Compound, Space group, Functional, Volume per atom [Å³/atom]
Al2In2P3As, Amm2, MACE-MPA-0 (machine-learned potential), 24.1